r²SCAN+U predicts that CuBiTeO6 in P42nm, No. 102 has an orbital-resolved DOS at EF for Bi 6s (eV⁻¹ per Bi atom) of 0.33, an orbital-resolved DOS at EF for Bi 6p (eV⁻¹ per Bi atom) of 0.012, an orbital-resolved DOS at EF for Cu 3d (eV⁻¹ per Cu atom) of 0.095, an orbital-resolved DOS at EF for Te 5s (eV⁻¹ per Te atom) of 0.020, an orbital-resolved DOS at EF for Te 5p (eV⁻¹ per Te atom) of 0.017 and an orbital-resolved DOS at EF for O 2p (eV⁻¹ per O atom) of 0.14.
r2SCAN gives SnNiFeMn in F-43m, No. 216 an orbital-resolved DOS at EF for Mn 3d (eV⁻¹ per Mn atom) of 0.36, an orbital-resolved DOS at EF for Fe 3d (eV⁻¹ per Fe atom) of 0.74, an orbital-resolved DOS at EF for Ni 3d (eV⁻¹ per Ni atom) of 0.24, an orbital-resolved DOS at EF for Sn 5s (eV⁻¹ per Sn atom) of 0.025 and an orbital-resolved DOS at EF for Sn 5p (eV⁻¹ per Sn atom) of 0.20.
r²SCAN+rVV10 gives Y4SnSb3 in Pm-3m an orbital-resolved DOS at EF for Y 4d (eV⁻¹ per Y atom) of 0.24, an orbital-resolved DOS at EF for Sn 5s (eV⁻¹ per Sn atom) of 0.006, an orbital-resolved DOS at EF for Sn 5p (eV⁻¹ per Sn atom) of 0.82, an orbital-resolved DOS at EF for Sb 5s (eV⁻¹ per Sb atom) of 0.003 and an orbital-resolved DOS at EF for Sb 5p (eV⁻¹ per Sb atom) of 0.15.
r2SCAN predicts that Ru2SrSi2 in Fddd, No. 70 has an orbital-resolved DOS at EF for Sr 4d (eV⁻¹ per Sr atom) of 0.12, an orbital-resolved DOS at EF for Ru 4d (eV⁻¹ per Ru atom) of 0.28 and an orbital-resolved DOS at EF for Si 3p (eV⁻¹ per Si atom) of 0.13.
r2SCAN gives Ni5Mg7Y in Imm2, No. 44 an orbital-resolved DOS at EF for Y 4d (eV⁻¹ per Y atom) of 1.00 and an orbital-resolved DOS at EF for Ni 3d (eV⁻¹ per Ni atom) of 0.50.
r2SCAN gives SnAlAu in P4/nmm, No. 129 an orbital-resolved DOS at EF for Au 5d (eV⁻¹ per Au atom) of 0.080, an orbital-resolved DOS at EF for Al 3p (eV⁻¹ per Al atom) of 0.18, an orbital-resolved DOS at EF for Sn 5s (eV⁻¹ per Sn atom) of 0.077 and an orbital-resolved DOS at EF for Sn 5p (eV⁻¹ per Sn atom) of 0.35.
r2SCAN gives AuCu3La4 in Pmm2, No. 25 an orbital-resolved DOS at EF for La 5d (eV⁻¹ per La atom) of 1.04, an orbital-resolved DOS at EF for La 4f (eV⁻¹ per La atom) of 0.11, an orbital-resolved DOS at EF for Cu 3d (eV⁻¹ per Cu atom) of 0.066 and an orbital-resolved DOS at EF for Au 5d (eV⁻¹ per Au atom) of 0.057.
r2SCAN gives Pd2RhTi2 in Cmcm, No. 63 an orbital-resolved DOS at EF for Ti 3d (eV⁻¹ per Ti atom) of 0.75, an orbital-resolved DOS at EF for Rh 4d (eV⁻¹ per Rh atom) of 0.70 and an orbital-resolved DOS at EF for Pd 4d (eV⁻¹ per Pd atom) of 0.13.
r2SCAN gives CoFe14Mn in Cmmm, No. 65 an orbital-resolved DOS at EF for Mn 3d (eV⁻¹ per Mn atom) of 0.59, an orbital-resolved DOS at EF for Fe 3d (eV⁻¹ per Fe atom) of 0.54 and an orbital-resolved DOS at EF for Co 3d (eV⁻¹ per Co atom) of 0.20.
r2SCAN predicts that CuRhZr in Imm2, No. 44 has an orbital-resolved DOS at EF for Zr 4d (eV⁻¹ per Zr atom) of 0.48, an orbital-resolved DOS at EF for Rh 4d (eV⁻¹ per Rh atom) of 0.35 and an orbital-resolved DOS at EF for Cu 3d (eV⁻¹ per Cu atom) of 0.031.
r2SCAN predicts that IrRuFeV in Pmmm, No. 47 has an orbital-resolved DOS at EF for V 3d (eV⁻¹ per V atom) of 0.80, an orbital-resolved DOS at EF for Fe 3d (eV⁻¹ per Fe atom) of 0.64, an orbital-resolved DOS at EF for Ru 4d (eV⁻¹ per Ru atom) of 0.58 and an orbital-resolved DOS at EF for Ir 5d (eV⁻¹ per Ir atom) of 0.36.
r2SCAN predicts that Nb4PdSe8 in P63/mmc, No. 194 has an orbital-resolved DOS at EF for Pd 4d (eV⁻¹ per Pd atom) of 1.33, an orbital-resolved DOS at EF for Nb 4d (eV⁻¹ per Nb atom) of 1.05 and an orbital-resolved DOS at EF for Se 4p (eV⁻¹ per Se atom) of 0.32.
r2SCAN predicts that Cu2PS4 in I-42m, No. 121 has an orbital-resolved DOS at EF for Cu 3d (eV⁻¹ per Cu atom) of 0.94, an orbital-resolved DOS at EF for P 3p (eV⁻¹ per P atom) of 0.032 and an orbital-resolved DOS at EF for S 3p (eV⁻¹ per S atom) of 0.68.
r2SCAN gives URh2B2C in I4/mmm an orbital-resolved DOS at EF for U 6d (eV⁻¹ per U atom) of 0.25, an orbital-resolved DOS at EF for U 5f (eV⁻¹ per U atom) of 0.77, an orbital-resolved DOS at EF for Rh 4d (eV⁻¹ per Rh atom) of 0.17, an orbital-resolved DOS at EF for B 2p (eV⁻¹ per B atom) of 0.050 and an orbital-resolved DOS at EF for C 2p (eV⁻¹ per C atom) of 0.094.
r2SCAN predicts that GaPtBa2O6 in R-3m, No. 166 has an orbital-resolved DOS at EF for Ba 5d (eV⁻¹ per Ba atom) of 0.058, an orbital-resolved DOS at EF for Pt 5d (eV⁻¹ per Pt atom) of 1.35, an orbital-resolved DOS at EF for Ga 4s (eV⁻¹ per Ga atom) of 0.002, an orbital-resolved DOS at EF for Ga 4p (eV⁻¹ per Ga atom) of 0.030 and an orbital-resolved DOS at EF for O 2p (eV⁻¹ per O atom) of 0.40.
r2SCAN gives Zn3Sr3Ba in R-3m, No. 166 an orbital-resolved DOS at EF for Ba 5d (eV⁻¹ per Ba atom) of 1.62, an orbital-resolved DOS at EF for Sr 4d (eV⁻¹ per Sr atom) of 0.72 and an orbital-resolved DOS at EF for Zn 3d (eV⁻¹ per Zn atom) of 0.007.
r2SCAN predicts that AuSc4SiN in Cmcm, No. 63 has an orbital-resolved DOS at EF for Sc 3d (eV⁻¹ per Sc atom) of 0.57, an orbital-resolved DOS at EF for Au 5d (eV⁻¹ per Au atom) of 0.061, an orbital-resolved DOS at EF for Si 3p (eV⁻¹ per Si atom) of 0.13 and an orbital-resolved DOS at EF for N 2p (eV⁻¹ per N atom) of 0.028.
r2SCAN gives Ni3Sr4C5 in C2/m, No. 12 an orbital-resolved DOS at EF for Sr 4d (eV⁻¹ per Sr atom) of 0.22, an orbital-resolved DOS at EF for Ni 3d (eV⁻¹ per Ni atom) of 0.24 and an orbital-resolved DOS at EF for C 2p (eV⁻¹ per C atom) of 0.11.
r2SCAN predicts that ZnIr3Ca2Ge4 in P-4m2, No. 115 has an orbital-resolved DOS at EF for Ca 3d (eV⁻¹ per Ca atom) of 0.40, an orbital-resolved DOS at EF for Ir 5d (eV⁻¹ per Ir atom) of 0.67, an orbital-resolved DOS at EF for Zn 3d (eV⁻¹ per Zn atom) of 0.019, an orbital-resolved DOS at EF for Ge 4s (eV⁻¹ per Ge atom) of 0.034 and an orbital-resolved DOS at EF for Ge 4p (eV⁻¹ per Ge atom) of 0.45.
r2SCAN gives Ru2V5 in C2/m, No. 12 an orbital-resolved DOS at EF for V 3d (eV⁻¹ per V atom) of 0.64 and an orbital-resolved DOS at EF for Ru 4d (eV⁻¹ per Ru atom) of 0.27.
r2SCAN gives Al3Co2Y in Cmcm, No. 63 an orbital-resolved DOS at EF for Y 4d (eV⁻¹ per Y atom) of 0.65, an orbital-resolved DOS at EF for Co 3d (eV⁻¹ per Co atom) of 0.95 and an orbital-resolved DOS at EF for Al 3p (eV⁻¹ per Al atom) of 0.25.
r2SCAN predicts that Ga8In6Mg in R-3, No. 148 has an orbital-resolved DOS at EF for In 5s (eV⁻¹ per In atom) of 0.15, an orbital-resolved DOS at EF for In 5p (eV⁻¹ per In atom) of 0.33, an orbital-resolved DOS at EF for Ga 4s (eV⁻¹ per Ga atom) of 0.11 and an orbital-resolved DOS at EF for Ga 4p (eV⁻¹ per Ga atom) of 0.32.
r2SCAN gives Y4Rh2Ag in R-3m an orbital-resolved DOS at EF for Y 4d (eV⁻¹ per Y atom) of 0.75, an orbital-resolved DOS at EF for Rh 4d (eV⁻¹ per Rh atom) of 0.22 and an orbital-resolved DOS at EF for Ag 4d (eV⁻¹ per Ag atom) of 0.073.
r2SCAN predicts that Au2IrY3 in P4/mmm, No. 123 has an orbital-resolved DOS at EF for Y 4d (eV⁻¹ per Y atom) of 0.55, an orbital-resolved DOS at EF for Ir 5d (eV⁻¹ per Ir atom) of 0.65 and an orbital-resolved DOS at EF for Au 5d (eV⁻¹ per Au atom) of 0.082.